Zn2Mo3O8 (space group P63mc), (10-12) surface by r2SCAN+U (remark: may be polar) -> surface energy 1.41 J/m²